## orthorhombic PdSr3Ba (Cmc2_1, #36)
WC results
remark: doubtful: it includes the strain energy of another functional's geometry
E_form: -0.3 eV per atom

## monoclinic Ge2SeTe (010) surface (Cm, #8), 4.0 Å film
r²SCAN results
conduction band minimum below the vacuum level: 4.0 eV